Crystal	Space group	Functional	Remark	Net magnetic moment [μB per atom]
chalcopyrite zinc tin nitride	-	r2SCAN+rVV10	-	0.00
Sm<sub>3</sub>Si<sub>6</sub>N<sub>11</sub>	P4bm	r²SCAN	4f moments left out	0.00
TiPd<sub>12</sub>	Im-3	r²SCAN	-	0.00
KTb<sub>2</sub>I<sub>7</sub>	C2/m	r2SCAN+rVV10	4f moments left out	0.00